Simulation summary

Within r²SCAN, the CuIr2O6(100) surface (space group No. 136) (6.7-Å-thick slab) is found to have a mean nearest-neighbour distance of 1.898 Å, a separation of the film's two opposite outermost atomic planes of 6.592 Å and a shortest interatomic distance of 1.817 Å.
A (10-10) film of CaLa2Te3 (about 12 Å thick ({211} on the underlying cubic axes), with Lu for the outermost La) was studied in PBEsol, where its mean nearest-neighbour distance equals 3.007 Å, its distance between the outermost atomic planes equals 10.18 Å and its shortest interatomic distance between a substituted site and the remainder of the film equals 2.853 Å.
the CoMnBaP2(100) surface (space group No. 119) (5.7-Å-thick slab) was studied in r²SCAN (remark: doubtful), where its mean nearest-neighbour distance equals 2.413 Å, its separation of the film's two opposite outermost atomic planes equals 4.574 Å and its shortest interatomic distance equals 2.117 Å.
Within r²SCAN, the ordered Sr1.5Ca0.5Zn(110) surface (space group No. 99) (8.1-Å-thick slab) is found to have a mean nearest-neighbour distance of 3.226 Å, a separation of the film's two opposite outermost atomic planes of 5.715 Å and a shortest interatomic distance of 3.040 Å.